Relaxed structures from a DFT study of the aqueous half-reaction [Ce(C5H7O2)(H2O)6]³⁺ + e⁻ ⇌ [Ce(C5H7O2)(H2O)6]²⁺; ligand, in any protonation state: acetylacetonate

They can include metastable forms and fragments. Learned potentials proposed many of the starting structures.

A dissolved species with 12 outer waters (5 C, 1 Ce, 43 H and 20 O atoms, charge +3, singlet), relaxed in B3LYP-D4 in a continuum of water:
69
pbc="F F F"
Ce 0.079 -0.529 0.005
C -2.064 -4.301 -1.619
C -1.579 -2.885 -1.705
O -0.718 -2.52 -0.824
C -2.041 -2.031 -2.719
C -1.563 -0.726 -2.905
C -1.976 0.071 -4.105
O -0.732 -0.165 -2.099
H -2.497 -4.472 -0.62
H -1.204 -4.984 -1.721
H -2.808 -4.529 -2.392
H -2.754 -2.425 -3.44
H -1.125 0.109 -4.808
H -2.836 -0.378 -4.616
H -2.203 1.105 -3.808
O 1.964 0.344 -1.287
O -0.243 1.898 0.229
O 1.54 0.337 1.906
O -2.284 -0.227 0.313
O -0.586 -1.721 2.057
O 1.944 -2.068 0.299
H 1.706 0.984 -2.015
H 2.649 0.791 -0.727
H 0.549 2.499 0.187
H -0.939 2.361 -0.307
H 1.754 -0.428 2.5
H 0.996 0.953 2.452
H -2.535 -0.015 1.243
H -2.817 0.358 -0.303
H 0.193 -1.888 2.644
H -1.23 -1.188 2.583
H 2.444 -2.2 -0.549
H 1.623 -2.965 0.579
O 3.531 1.585 0.524
H 4.466 1.446 0.736
H 3 1.126 1.217
O -1.873 3.429 -1.298
H -2.28 4.136 -0.775
H -1.094 3.846 -1.743
O 1.025 1.834 -3.253
H 0.18 1.379 -3.083
H 0.868 2.767 -2.976
O -0.404 1.974 2.988
H -0.521 2.18 2.034
H -0.317 2.826 3.443
O 0.541 4.323 -2.219
H 0.775 5.169 -2.63
H 1.096 4.238 -1.408
O -3.641 1.301 -1.361
H -4.463 1.641 -0.978
H -3.06 2.087 -1.468
O 1.882 -1.688 6.154
H 2.546 -1.052 6.466
H 1.052 -1.393 6.563
O 1.742 -1.878 3.446
H 1.8 -1.808 4.433
H 2.36 -2.577 3.183
O -2.364 0.085 3.022
H -1.772 0.852 3.208
H -3.047 0.074 3.709
O 3.106 -2.051 -2.139
H 4.074 -2.04 -2.184
H 2.837 -1.109 -2.084
O 1.816 3.648 0.114
H 2.593 3.055 0.251
H 1.814 4.261 0.864
O 0.688 -4.405 0.796
H 0.358 -4.491 1.704
H -0.023 -3.936 0.314

A dissolved species (5 C, 1 Ce, 19 H and 8 O atoms, charge +2, doublet), relaxed in B3LYP-D4 in a continuum of water:
33
pbc="F F F"
Ce 0.217 -0.193 1.101
C 1.384 -0.993 -3.431
C 0.557 -0.398 -2.32
O 0.943 -0.655 -1.128
C -0.566 0.389 -2.636
C -1.415 1.005 -1.695
C -2.575 1.837 -2.18
O -1.273 0.913 -0.429
H 1.399 -2.09 -3.322
H 1.006 -0.731 -4.427
H 2.426 -0.646 -3.332
H -0.792 0.54 -3.691
H -2.475 2.862 -1.786
H -3.512 1.424 -1.77
H -2.641 1.873 -3.275
O 0.916 -0.441 3.609
O 1.017 -2.663 1.406
O -1.735 -1.86 0.735
O 0.845 2.297 1.334
O -1.682 0.712 2.656
O 2.822 -0.019 1.125
H -1.41 1.422 3.26
H -1.935 -2.505 1.432
H 0.717 0.298 4.206
H 1.964 -2.738 1.603
H 3.271 -0.25 1.953
H 0.105 2.918 1.432
H 3.257 -0.551 0.44
H 1.831 -0.691 3.809
H -2.427 1.082 2.156
H -2.586 -1.455 0.505
H 1.472 2.53 2.038
H 0.878 -3.221 0.625

A dissolved species (5 C, 1 Ce, 17 H and 7 O atoms, charge +2, doublet), relaxed in B3LYP-D4 in a continuum of water:
30
pbc="F F F"
Ce -0.96 -0.516 0.474
C 1.709 1.19 -3.05
C 1.434 0.721 -1.645
O 0.248 0.303 -1.409
C 2.467 0.76 -0.688
C 2.35 0.336 0.648
C 3.542 0.423 1.564
O 1.274 -0.132 1.161
H 2.739 1.544 -3.183
H 1.513 0.362 -3.752
H 1.006 2.001 -3.305
H 3.436 1.139 -1.011
H 3.771 -0.582 1.956
H 4.43 0.831 1.065
H 3.285 1.055 2.431
O -3.301 -1.322 1.376
O -0.551 -3.02 0.251
O -2.438 -1.17 -1.569
O -1.226 0.238 2.922
O -2.113 1.741 0.075
H -2.114 -0.815 -2.413
H -0.2 -3.498 1.019
H -3.895 -1.729 0.726
H -2.983 1.875 0.482
H -2.098 0.514 3.247
H -0.604 0.912 3.24
H -1.277 -3.569 -0.089
H -2.22 2 -0.855
H -3.372 -0.91 -1.524
H -3.85 -0.683 1.856

A dissolved species (5 C, 1 Ce, 21 H and 9 O atoms, charge +2, doublet), relaxed in B3LYP-D4 in a continuum of water:
36
pbc="F F F"
Ce -0.519 1.308 -0.598
C 3.048 -0.555 1.447
C 1.678 -1.038 1.039
O 0.927 -0.173 0.473
C 1.314 -2.371 1.292
C 0.08 -3.003 0.995
C -0.069 -4.466 1.345
O -0.929 -2.445 0.454
H 3.581 -0.187 0.554
H 2.937 0.304 2.13
H 3.648 -1.333 1.934
H 2.07 -2.992 1.772
H 0.823 -4.886 1.826
H -0.938 -4.591 2.013
H -0.288 -5.034 0.425
O -0.548 3.456 -2.063
O -1.889 -0.024 1.117
O -1.085 -0.918 -1.764
O -2.896 1.566 -1.657
O 1.336 0.99 -2.374
O -1.665 3.002 1.008
O 1.355 2.875 0.277
H 1.77 0.122 -2.364
H -3.465 2.268 -1.303
H 0.318 3.825 -2.298
H -2.494 2.7 1.412
H 1.924 2.429 0.925
H -0.44 -1.164 -2.445
H -2.851 -0.046 1.004
H -1.57 -0.954 0.967
H -1.052 3.431 -2.892
H -1.869 3.87 0.625
H -3.443 0.765 -1.653
H 1.079 3.702 0.703
H -0.961 -1.57 -1.027
H 1.083 1.139 -3.299

A dissolved species (5 C, 1 Ce, 15 H and 6 O atoms, charge +2, doublet), relaxed in B3LYP-D4 in a continuum of water:
27
pbc="F F F"
Ce 0.685 -1.307 0.425
C 0.311 3.376 0.264
C 0.074 1.971 -0.22
O 0.683 1.04 0.417
C -0.773 1.745 -1.321
C -1.019 0.487 -1.903
C -1.925 0.381 -3.099
O -0.506 -0.609 -1.478
H -0.25 4.12 -0.315
H 1.389 3.6 0.201
H 0.029 3.446 1.327
H -1.248 2.612 -1.777
H -2.773 -0.278 -2.849
H -2.307 1.357 -3.425
H -1.379 -0.097 -3.929
O -1.416 -0.779 1.775
O -0.428 -3.611 0.593
O 1.761 -1.131 2.752
O 3.119 -1.564 -0.282
H -1.63 -1.325 2.549
H -1.513 0.141 2.07
H -1.376 -3.674 0.39
H -0.306 -4.118 1.412
H 2.262 -1.889 3.094
H 1.201 -0.836 3.488
H 3.691 -0.779 -0.265
H 3.647 -2.28 0.107

A dissolved species (5 C, 1 Ce, 21 H and 9 O atoms, charge +2, doublet), relaxed in B3LYP-D4 in a continuum of water:
36
pbc="F F F"
Ce 0.305 -1.042 -0.22
C -3.323 2.03 -0.276
C -1.879 1.63 -0.113
O -1.585 0.429 -0.433
C -0.949 2.576 0.36
C 0.437 2.357 0.5
C 1.32 3.493 0.952
O 1.019 1.247 0.264
H -3.956 1.358 0.327
H -3.62 1.892 -1.33
H -3.511 3.07 0.02
H -1.324 3.572 0.595
H 2.087 3.683 0.182
H 1.852 3.195 1.871
H 0.759 4.417 1.14
O 1.413 0.063 -2.312
O 2.804 -0.809 0.606
O -1.737 -2.628 0.332
O -0.43 -0.522 2.25
O 1.595 -2.959 -1.517
O -0.985 -1.694 -2.423
O 0.993 -3.042 1.376
H 1.787 -0.504 -3.005
H -0.69 0.406 2.366
H 2.24 -2.687 -2.189
H 3.499 -1.146 0.019
H -2.554 -2.351 -0.113
H 1.753 -2.796 1.927
H -1.193 -2.64 -2.484
H 2.118 0.687 -2.079
H 2.896 0.16 0.592
H -1.844 -1.244 -2.462
H 0.315 -3.347 1.998
H 2.086 -3.533 -0.909
H -1.961 -2.647 1.276
H 0.262 -0.672 2.913

A dissolved species (5 C, 1 Ce, 19 H and 8 O atoms, charge +2, doublet), relaxed in B3LYP-D4 in a continuum of water:
33
pbc="F F F"
Ce -0.611 0.968 0.128
C 1.719 -2.679 2.083
C 1.211 -1.832 0.943
O 0.64 -0.735 1.263
C 1.393 -2.276 -0.382
C 1.01 -1.567 -1.538
C 1.333 -2.137 -2.895
O 0.402 -0.443 -1.525
H 2.211 -3.598 1.741
H 2.426 -2.087 2.687
H 0.874 -2.941 2.741
H 1.903 -3.228 -0.525
H 1.841 -3.108 -2.836
H 1.971 -1.424 -3.443
H 0.401 -2.246 -3.475
O -1.292 1.143 2.618
O 1.796 1.905 0.113
O -3.082 1.875 0.161
O -0.593 3.574 0.625
O -0.984 2.16 -2.148
O -2.167 -1.083 -0.054
H -1.503 2.02 2.976
H -0.382 1.895 -2.861
H -0.009 3.865 1.343
H -3.626 1.562 0.901
H -1.693 -1.929 -0.029
H 1.944 2.769 -0.303
H -3.6 1.674 -0.635
H -0.951 3.13 -2.128
H -2.883 -1.168 0.595
H -0.684 0.74 3.258
H -1.476 3.887 0.876
H 2.46 1.313 -0.276

A dissolved species (5 C, 1 Ce, 17 H and 7 O atoms, charge +2, doublet), relaxed in B3LYP-D4 in a continuum of water:
30
pbc="F F F"
Ce -1.308 -0.052 0.41
C 1.724 0.997 -3.024
C 1.314 0.7 -1.607
O 0.059 0.748 -1.354
C 2.3 0.4 -0.646
C 2.058 0.182 0.726
C 3.219 -0.038 1.658
O 0.892 0.166 1.255
H 2.81 0.941 -3.17
H 1.226 0.283 -3.701
H 1.369 2.004 -3.301
H 3.337 0.392 -0.978
H 3.095 -1.006 2.17
H 4.186 -0.02 1.139
H 3.209 0.742 2.438
O -2.2 -1.918 1.959
O -0.227 -2.192 -0.544
O -3.082 -1.012 -1.213
O -1.785 1.252 2.587
O -2.807 1.959 -0.214
H -2.739 -1.589 -1.915
H 0.708 -2.078 -0.781
H -2.268 -2.813 1.589
H -2.595 2.799 0.223
H -1.277 1.002 3.375
H -2.702 1.345 2.89
H -0.25 -2.966 0.04
H -2.859 2.169 -1.16
H -3.655 -0.371 -1.665
H -1.75 -2.028 2.813

A dissolved species (5 C, 1 Ce, 23 H and 10 O atoms, charge +2, doublet), relaxed in B3LYP-D4 in a continuum of water:
39
pbc="F F F"
Ce -0.483 1.202 -0.622
C 3.131 -0.639 1.364
C 1.733 -1.133 1.079
O 0.951 -0.307 0.51
C 1.38 -2.446 1.452
C 0.124 -3.075 1.289
C -0.021 -4.51 1.743
O -0.916 -2.537 0.783
H 3.59 -0.296 0.421
H 3.072 0.239 2.03
H 3.771 -1.401 1.827
H 2.164 -3.042 1.92
H 0.893 -4.912 2.2
H -0.852 -4.581 2.463
H -0.295 -5.134 0.875
O -0.618 3.649 -1.577
O -1.752 -0.03 1.287
O -1.113 -1.143 -1.499
O -3.016 1.453 -1.217
O 1.762 1.147 -1.99
O -1.515 2.886 1.14
O 1.347 2.682 0.588
O -0.869 1.269 -3.263
H -0.481 0.525 -3.749
H 2.442 0.693 -1.466
H -3.52 1.947 -0.551
H 0.031 4.267 -1.206
H -2.113 2.458 1.773
H 1.982 2.103 1.04
H -0.546 -1.473 -2.212
H -2.716 -0.053 1.193
H -1.445 -0.97 1.194
H -0.436 3.63 -2.53
H -2.028 3.613 0.754
H -3.48 0.606 -1.309
H 0.879 3.147 1.301
H -0.964 -1.748 -0.726
H -1.817 1.235 -3.467
H 1.745 0.679 -2.84

A dissolved species (5 C, 1 Ce, 19 H and 8 O atoms, charge +2, doublet), relaxed in B3LYP-D4 in a continuum of water:
33
pbc="F F F"
Ce 0.218 -0.191 1.105
C 1.386 -0.99 -3.427
C 0.557 -0.398 -2.316
O 0.943 -0.654 -1.124
C -0.568 0.386 -2.633
C -1.419 1.003 -1.692
C -2.581 1.831 -2.178
O -1.276 0.912 -0.426
H 1.404 -2.088 -3.318
H 1.006 -0.729 -4.423
H 2.426 -0.64 -3.328
H -0.795 0.536 -3.688
H -2.485 2.856 -1.783
H -3.517 1.414 -1.771
H -2.645 1.867 -3.273
O 0.911 -0.449 3.612
O 1.021 -2.66 1.414
O -1.732 -1.86 0.739
O 0.843 2.302 1.321
O -1.681 0.716 2.656
O 2.822 -0.014 1.152
H -1.406 1.403 3.284
H -1.939 -2.493 1.445
H 0.721 0.293 4.209
H 1.965 -2.737 1.621
H 3.271 -0.395 1.923
H 0.101 2.92 1.422
H 3.244 -0.424 0.38
H 1.826 -0.705 3.806
H -2.408 1.113 2.151
H -2.58 -1.454 0.499
H 1.478 2.544 2.013
H 0.889 -3.217 0.63

A dissolved species (5 C, 1 Ce, 19 H and 8 O atoms, charge +2, doublet), relaxed in B3LYP-D4 in a continuum of water:
33
pbc="F F F"
Ce 0.214 -0.196 1.1
C 1.388 -0.991 -3.432
C 0.56 -0.396 -2.321
O 0.941 -0.658 -1.128
C -0.56 0.395 -2.639
C -1.41 1.012 -1.698
C -2.566 1.848 -2.185
O -1.272 0.917 -0.432
H 1.397 -2.089 -3.328
H 1.014 -0.723 -4.428
H 2.431 -0.649 -3.328
H -0.782 0.55 -3.694
H -2.466 2.872 -1.788
H -3.506 1.436 -1.782
H -2.628 1.888 -3.28
O 0.897 -0.451 3.609
O 1.017 -2.666 1.398
O -1.736 -1.861 0.727
O 0.851 2.291 1.343
O -1.691 0.707 2.647
O 2.816 -0.028 1.134
H -1.423 1.416 3.254
H -1.937 -2.499 1.43
H 0.674 0.273 4.215
H 1.966 -2.735 1.589
H 3.264 -0.225 1.972
H 0.116 2.912 1.472
H 3.259 -0.579 0.47
H 1.815 -0.684 3.815
H -2.439 1.073 2.149
H -2.586 -1.452 0.5
H 1.504 2.517 2.024
H 0.878 -3.222 0.615
